Sn3GeSSe7 (space group P3m1), neutral Se vacancy (site 3 of 7), 48-atom cell; HSE06+D3(BJ); theoretical maximum bandgap in the neighbourhood of the Fermi energy 0.560 eV; theoretical electronic gap between occupied and empty levels 0.000 eV
BaSrAl4O8 (space group Imm2), point defect O_i (q = 0), cell size N_atoms = 28; HSE06; theoretical maximum bandgap in the neighbourhood of the Fermi energy 6.117 eV; theoretical electronic gap between occupied and empty levels 6.117 eV
Mg2GaAl3O8 (space group R3m), point defect P_O (next to 3 Al and 1 Mg), sublattice concentration 1/32; HSE06 (remark: doubtful); theoretical maximum bandgap in the neighbourhood of the Fermi energy 1.734 eV
Si4C (space group C2); HSE06; theoretical maximum bandgap in the neighbourhood of the Fermi energy 1.051 eV; theoretical electronic gap between occupied and empty levels 1.051 eV [experimental value: Si0.8C0.2 (alloy, amorphous): band gap 2.0 eV (film, plasma-deposited from SiH4 and C2H4)]